DFT results

FeCrAsO5 in C2/c | PBE+U | largest local spin magnetic moment μ_spin 3.760 μB